According to PET-OMAD-S+D3(BJ) (machine-learned potential), orthorhombic In2GaP2As in Imm2 has a frequency of the lowest Γ-point optical mode (negative values denote imaginary frequencies) of 63.16 1/cm.